We ran TASK on r2SCAN+rVV10 geometries on a shorted Hf0.5Zr0.5O2-based FeCAP (Pca21 phase, (111) orientation) with Pt(111) electrodes (6 cation planes thick, ordered alloy, fcc Pt strained to fit the film, abrupt single-domain model, polarization counted from cubic fluorite, with 1/2 O removed and 1/2 N added for each outermost cation at its top interface, polarized away from the top interface) (remark: not checked against measurements) and found that its internal electric field along the film normal (positive along the polarization) is 2.1 MV/cm.
We ran r2SCAN+rVV10 on a shorted capacitor of polar (Pca21) HfO2 (001) between Hf(0001) electrodes (8 cation planes thick, hcp Hf strained to fit the film, abrupt single-domain model, polarization counted from cubic fluorite) (remark: not checked against measurements; the electrode is strained by up to 5.6%) and found that its internal electric field along the film normal (positive along the polarization) is 3.5 MV/cm.
We ran RPBE on r2SCAN+rVV10 geometries on a short-circuited metal-ferroelectric-metal capacitor of P4mm PbTiO3(001) with RuO2-terminated SrRuO3(001) as the metal (t = 17 cation planes, PbO termination, cubic SrRuO3 perovskite electrodes at the film's in-plane lattice constant, abrupt monodomain slab, complete Ca substitution of the film's top terminal cation plane, P toward the top) (remark: not checked against measurements; sensitive to spin; a band edge is near the Fermi level in r2SCAN+rVV10, so carriers may spill into the film) and found that its internal electric field along the film normal (positive along the polarization) is -3.6 MV/cm.
When a short-circuited Mo(110)/wurtzite Al0.67Sc0.33N(0001)/Mo(110) capacitor (8 cation planes thick, ordered alloy with zigzag chains of the rarer cation, bcc Mo strained to fit the film, abrupt single-domain model, with Al in place of the metal of the electrode's first plane at its top interface, polarized away from the top interface) is calculated with TASK on r2SCAN+rVV10 geometries (remark: not checked against measurements; an electrode reconstructed), the internal electric field along the film normal (positive along the polarization) is 4.4 MV/cm.
We ran LDA on r2SCAN+rVV10 geometries on a shorted metal-ferroelectric-metal structure of Pca2_1 Hf0.5Zr0.5O2(001) with Mo(110) as top and bottom electrodes (N = 8 cation planes, ordered solid solution, bcc Mo coherently strained to the film, abrupt single-domain slab, P measured from cubic Fm-3m fluorite, one monolayer of Al in place of the top electrode's first plane, polarized away from the top interface) (remark: not checked against measurements; an electrode reconstructed) and found that its internal electric field along the film normal (positive along the polarization) is 1.2 MV/cm.
We ran TASK on r2SCAN+rVV10 geometries on a shorted metal-ferroelectric-metal structure of Pca2_1 ZrO2(001) with Re(0001) as top and bottom electrodes (8 cation layers, hexagonal close-packed Re strained into lattice match with the film, sharp-interface monodomain model, P relative to Fm-3m fluorite) (remark: not checked against measurements; the electrode is strained by up to 6.0%) and found that its internal electric field along the film normal (positive along the polarization) is 5.6 MV/cm.
When a shorted capacitor of polar (Pca21) Hf0.5Zr0.5O2 (001) between Si-ended CoSi2(001) electrodes (8 cation planes thick, ordered alloy, fluorite-type CoSi2 strained to fit the film, abrupt single-domain model, polarization counted from cubic fluorite, with 1/2 O removed and 1/2 F added for each outermost cation at its top interface, polarized toward the top interface) is calculated with LDA on r2SCAN+rVV10 geometries (remark: not checked against measurements; the electrode is strained by up to 5.1%), the internal electric field along the film normal (positive along the polarization) is 1.4 MV/cm.
We ran PBEsol on r2SCAN+rVV10 geometries on a shorted capacitor of tetragonal (P4mm) PbZr0.5Ti0.5O3 (001) between Ni(001) electrodes (17 cation planes thick, ending in (Zr,Ti)O2, ordered alloy, fcc Ni strained to fit the film, abrupt single-domain model) (remark: not checked against measurements; carriers spilled into the film in r2SCAN+rVV10, so barriers and fields reflect a pinned band edge, not the interface) and found that its internal electric field along the film normal (positive along the polarization) is -4.3 MV/cm.
When the short-circuited TaN(111)/Pca2_1-Hf0.5Zr0.5O2(001)/TaN(111) heterostructure with each electrode terminated by its Ta plane (8 cation planes thick, ordered alloy, rock-salt TaN strained to fit the film, abrupt single-domain model, polarization counted from cubic fluorite, with 1/2 O added and 1/2 H added for each outermost cation at its top interface, polarized toward the top interface) is calculated with TASK on r2SCAN+rVV10 geometries (remark: not checked against measurements; an electrode reconstructed), the internal electric field along the film normal (positive along the polarization) is 2.0 MV/cm.
When a T-phase (P4mm) BaTiO3 (001) layer between two grounded Pt (001) contacts (17 cation planes, BaO-terminated, fcc Pt strained to the film, abrupt single-domain model, La in place of all the outermost cations at the top interface, polarized away from the top interface) is calculated with RPBE on r2SCAN+rVV10 geometries (remark: not checked against measurements), the internal electric field along the film normal (positive along the polarization) is 0.4 MV/cm.
We ran RPBE on r2SCAN+rVV10 geometries on a shorted capacitor of wurtzite Al0.67Sc0.33N (0001) on Pt(111) and under Nb-ended NbN(111) (8 cation planes thick, ordered alloy with zigzag chains of the rarer cation, fcc Pt and rock-salt NbN strained to fit the film, abrupt single-domain model, polarized toward the top interface) (remark: not checked against measurements; the top electrode is strained by up to 5.0%; a band edge is near the Fermi level in r2SCAN+rVV10, so carriers may spill into the film) and found that its internal electric field along the film normal (positive along the polarization) is -7.3 MV/cm.
When a shorted capacitor of polar (Pca21) Hf0.5Zr0.5O2 (001) between Ti-ended TiN(111) electrodes (8 cation planes thick, ordered alloy, rock-salt TiN strained to fit the film, abrupt single-domain model, polarization counted from cubic fluorite, with Pt in place of the metal of the electrode's first plane at its top interface, polarized toward the top interface) is calculated with RPBE on r2SCAN+rVV10 geometries (remark: not checked against measurements; an electrode reconstructed), the internal electric field along the film normal (positive along the polarization) is 9.0 MV/cm.
When a shorted capacitor of monoclinic (P21/c) ZrO2 (001) between Ta-ended TaN(111) electrodes (8 cation planes thick, clamped to the polar phase's lattice, twofold axis a along the polar phase's long axis, rock-salt TaN strained to fit the film, abrupt single-domain model) is calculated with RPBE on r2SCAN+rVV10 geometries (remark: not checked against measurements; a band edge may be pinned at the Fermi level), the through-thickness electric field in the film (absolute value) is 0.0 MV/cm.
We ran r2SCAN+rVV10 on a shorted capacitor of polar (Pca21) ZrO2 (001) between Mo-ended MoN(0001) electrodes (8 cation planes thick, NiAs-type MoN strained to fit the film, abrupt single-domain model, polarization counted from cubic fluorite) (remark: not checked against measurements; the electrode is strained by up to 7.6%) and found that its internal electric field along the film normal (positive along the polarization) is 5.2 MV/cm.
When a shorted capacitor of polar (Pca21) Hf0.5Zr0.5O2 (111) between Ir(111) electrodes (10 cation planes thick, ordered alloy, fcc Ir strained to fit the film, abrupt single-domain model, polarization counted from cubic fluorite) is calculated with PBEsol on r2SCAN+rVV10 geometries (remark: not checked against measurements), the internal electric field along the film normal (positive along the polarization) is 0.5 MV/cm.
We ran r2SCAN+rVV10 on a shorted capacitor of monoclinic (P21/c) ZrO2 (001) between Rh(110) electrodes (8 cation planes thick, clamped to the polar phase's lattice, twofold axis a along the polar phase's long axis, fcc Rh strained to fit the film, abrupt single-domain model) (remark: not checked against measurements) and found that its through-thickness electric field in the film (absolute value) is 0.0 MV/cm.